DFT results

When the formation of HCN* and H* from adsorbed CHNH on (010)-oriented ScSi with Sc/Si surface termination (Miller indices for c < a < b) is calculated with rev-vdW-DF2, the N-H distance in the transition state (breaking bond) is 1.40 Å, the magnitude of the transition state's imaginary frequency (rigid slab) is 1179 cm-1, the net Bader charge on the adsorbate in the transition state is -1.19 e and the zero-point correction to the forward barrier is -0.17 eV.
When the reaction NH2NH* → NHNH* + H* on Mo(110) is calculated with rev-vdW-DF2, the N-H distance in the transition state (breaking bond) is 1.45 Å, the magnitude of the transition state's imaginary frequency (rigid slab) is 1213 cm-1, the net Bader charge on the adsorbate in the transition state is -0.83 e and the zero-point correction to the forward barrier is -0.23 eV.
When the reaction Ta(NH2)Br2* → Ta(NH)Br2* + H* on N-terminated ε-TaN(10-11) is calculated with rev-vdW-DF2, the N-H distance in the transition state (breaking bond) is 1.19 Å, the magnitude of the transition state's imaginary frequency (rigid slab) is 400 cm-1, the net Bader charge on the adsorbate in the transition state is -0.32 e and the zero-point correction to the forward barrier is -0.16 eV.
We ran rev-vdW-DF2 on the reaction Mo((CH3)3CNH)(NH3)* → Mo((CH3)3CNH)(NH2)* + H* on Mo/N-terminated β-Mo2N(001) (remark: the program warned about an electronic state) and found that its N-H distance in the transition state (breaking bond) is 1.33 Å, its magnitude of the transition state's imaginary frequency (rigid slab) is 1133 cm-1, its net Bader charge on the adsorbate in the transition state is -0.31 e and its zero-point correction to the forward barrier is -0.17 eV.
When Hf(NH3)Cl4(a) → Hf(NH2)Cl4(a) + H(a) on HfN(100)-Hf/N is calculated with rev-vdW-DF2 (remark: the program warned about an electronic state; a much lower path may exist), the N-H distance in the transition state (breaking bond) is 1.39 Å, the magnitude of the transition state's imaginary frequency (rigid slab) is 1463 cm-1, the net Bader charge on the adsorbate in the transition state is -0.78 e and the zero-point correction to the forward barrier is -0.16 eV.
When NH3(a) + I(a) → NH2(a) + HI(a) on NiSi2(111) (Si-terminated) is calculated with rev-vdW-DF2, the N-H distance in the transition state (breaking bond) is 2.80 Å, the H-I distance in the transition state (forming bond) is 1.64 Å, the magnitude of the transition state's imaginary frequency (rigid slab) is 229 cm-1, the net Bader charge on the adsorbate in the transition state is -0.76 e and the zero-point correction to the forward barrier is -0.23 eV.
When the step in which adsorbed N2H4 and adsorbed I react to give adsorbed NH2NH and adsorbed HI on N/Ti-terminated TiN(100) is calculated with rev-vdW-DF2, the N-H distance in the transition state (breaking bond) is 3.22 Å, the H-I distance in the transition state (forming bond) is 1.65 Å, the magnitude of the transition state's imaginary frequency (rigid slab) is 82 cm-1, the net Bader charge on the adsorbate in the transition state is -0.59 e and the zero-point correction to the forward barrier is -0.23 eV.
When CH3NH(a) → CH3N(a) + H(a) on IrAl(110)-Al/Ir is calculated with rev-vdW-DF2, the N-H distance in the transition state (breaking bond) is 1.33 Å, the magnitude of the transition state's imaginary frequency (rigid slab) is 1297 cm-1, the net Bader charge on the adsorbate in the transition state is -0.95 e and the zero-point correction to the forward barrier is -0.22 eV.
We ran rev-vdW-DF2 on the reaction acac* + NH3* → Hacac* + NH2* on Ru(0001) (Hacac: acetylacetone (enol), acac: acetylacetonate) and found that its N-H distance in the transition state (breaking bond) is 1.87 Å, its O-H distance in the transition state (forming bond) is 1.01 Å, its magnitude of the transition state's imaginary frequency (rigid slab) is 195 cm-1, its net Bader charge on the adsorbate in the transition state is -1.07 e and its zero-point correction to the forward barrier is -0.08 eV.
We ran rev-vdW-DF2 on CH2CNH(ads) → CH2CN(ads) + H(ads) on Si-terminated TaSi2(10-12) and found that its N-H distance in the transition state (breaking bond) is 1.52 Å, its magnitude of the transition state's imaginary frequency (rigid slab) is 1255 cm-1, its net Bader charge on the adsorbate in the transition state is -2.03 e and its zero-point correction to the forward barrier is -0.23 eV.
When the reaction CH2NH2* → CH2NH* + H* on Si-terminated MnP-type RhSi(011) (axes b < a < c) is calculated with rev-vdW-DF2, the N-H distance in the transition state (breaking bond) is 1.44 Å, the magnitude of the transition state's imaginary frequency (rigid slab) is 1025 cm-1, the net Bader charge on the adsorbate in the transition state is -0.95 e and the zero-point correction to the forward barrier is -0.20 eV.
We ran rev-vdW-DF2 on NH(a) → H(a) + N(a) on the Ir(111) surface with a preadsorbed NH layer of areal density 5.8 nm⁻² (1.03 nm² cell) (remark: the layer rearranges into a higher form than its reference, and a lower one may exist) and found that its N-H distance in the transition state (breaking bond) is 1.42 Å, its magnitude of the transition state's imaginary frequency (rigid slab) is 1150 cm-1, its net Bader charge on the adsorbate in the transition state is -0.62 e and its zero-point correction to the forward barrier is -0.16 eV.
We ran rev-vdW-DF2 on CHNH(a) → HCN(a) + H(a) on NiAl(110)-Al/Ni and found that its N-H distance in the transition state (breaking bond) is 1.54 Å, its magnitude of the transition state's imaginary frequency (rigid slab) is 1132 cm-1, its net Bader charge on the adsorbate in the transition state is -1.53 e and its zero-point correction to the forward barrier is -0.21 eV.
When NH* dissociation to H* and N* on the Al-terminated θ-CuAl2(001) surface is calculated with rev-vdW-DF2, the N-H distance in the transition state (breaking bond) is 1.48 Å, the magnitude of the transition state's imaginary frequency (rigid slab) is 1523 cm-1, the net Bader charge on the adsorbate in the transition state is -2.31 e and the zero-point correction to the forward barrier is -0.20 eV.
We ran rev-vdW-DF2 on the reaction CNH2* → CNH* + H* on Al-terminated Al3Ti(110) and found that its N-H distance in the transition state (breaking bond) is 1.44 Å, its magnitude of the transition state's imaginary frequency (rigid slab) is 1443 cm-1, its net Bader charge on the adsorbate in the transition state is -2.29 e and its zero-point correction to the forward barrier is -0.23 eV.
When the step NH3* + O* → NH2* + OH* on the Al-terminated γ-TiAl(110) surface is calculated with rev-vdW-DF2 (remark: the surface itself rearranges), the N-H distance in the transition state (breaking bond) is 2.20 Å, the H-O distance in the transition state (forming bond) is 0.98 Å, the magnitude of the transition state's imaginary frequency (rigid slab) is 211 cm-1, the net Bader charge on the adsorbate in the transition state is -1.70 e and the zero-point correction to the forward barrier is -0.06 eV.